With HSE06, we obtain for MoSi2-type Ti₂Pd (biaxial ε_∥ = -0.75%, (110) plane) a computed band gap of 0.00 eV.
With HSE06, we obtain for Sc₂S₂Te [Immm] a computed band gap of 1.60 eV.
With BLYP, we obtain for TiMo₂ [Fd-3m] a computed band gap of 0.00 eV.
With GGA-PBEsol, we obtain for Mg3Cd3HfO8 [C2/m] a computed band gap of 0.99 eV.
Calculations on MgYZn₂Ga [I-4m2] (cell parameters taken from MgYZn₂Pb) with SCAN yield a computed band gap of 0.00 eV.
Calculations on Au3AlGa2O6 [C2/m] with evGW0@PBEsol yield a computed band gap of 1.20 eV.
Calculations on TiNbRu3Ga [Amm2] (+1.5% uniaxial strain along [001]) with rev-vdW-DF2 yield a computed band gap of 0.00 eV.
With PBEsol+SOC, we obtain for Sr₂CoZnO₂Se₂ [P3m1] (uniaxial strain ∥ [11-20]: -1.5%) (remark: not the ground state; doubtful: the gap is so narrow that the bands may be crossed or inverted) a computed band gap of 0.03 eV.
Calculations on W₃HfSe₄Te₄ [Pmm2] with HSE06 yield a computed band gap of 0.00 eV.
Calculations on TeS₂ [P-3m1] (biaxial ε_∥ = -3%, (0001) plane) with LDA yield a computed band gap of 0.47 eV.
Calculations on Pd₃Au [I4/mmm] with HISS (remark: doubtful: it relaxed to a cell whose proportions differ from the given one's by over 8%) yield a computed band gap of 0.00 eV.
Calculations on BaSc₂AgZn [I4mm] with HSE06 yield a computed band gap of 0.00 eV.
Calculations on Sr₂Y₂NaAgSe₆ [Amm2] with r²SCAN yield a computed band gap of 1.91 eV.
With r²SCAN, we obtain for ZrNbTi₂Ge₂ [I4mm] a computed band gap of 0.00 eV.
With HSE06, we obtain for Ga₄P₃As [P3m1] a computed band gap of 1.83 eV. Experiment gives GaP0.75As0.25 (alloy, F-43m) a band gap of 2.12 eV (300 K, indirect, single-crystal epitaxial film, optical measurement).
Calculations on HfIn₃N₄ [Pm-3m] (biaxial ε_∥ = +0.8%, (110) plane) with LDA yield a computed band gap of 0.00 eV.